First-principles data

Task: estimate the r²SCAN+rVV10 result for the band of the O-H stretch of weakly hydrogen-bonded OH bonded to Si (one mode per cell) at the reacting site before the step O-HfCl3* + iPrOH → O-HfCl2(OiPr)* + HCl (earlier: HfCl4 binds at O-H and loses Cl as HCl) on α-cristobalite SiO2(101) with 4.9 single silanols per nm² (1.6 nm² cell) (remark: such values missed their lab check in r2SCAN+rVV10; rough for a hydrogen-bonded group).
Answer: anharmonic wavenumber (Morse estimate) 3591 cm-1